DFT results

We ran DD-PBE0 on HSE06 geometries on a Si–vacancy defect pair (Si$_\text{Ga}$–V$_\text{Ga}$) in monoclinic gallium oxide (charge -1, spin 1/2, on the Ga site with 4 O at a mean 1.84 Å and the Ga site with 4 O at a mean 1.84 Å, about Cs symmetry, nucleus: Ga with 4 O at 1.83 to 1.87 Å, 4.14 Å from the atom with the most spin, mean of 2 alike) (remark: this charge is never the stable one) and found that its net spin within the atom's Voronoi cell is 0.000 electrons.